A Zn atom (bonded to 5 O at 1.93 to 2.25 Å) in amorphous InGaZnO4 generated with a cooling rate of 3 K/ps (defect-free, melt-quenched sample 5) was studied in LAK on r²SCAN geometries (remark: such values missed their lab check; a learned potential made the glass), where its ⁶⁷Zn NQCC (C_Q) equals -6.2 MHz.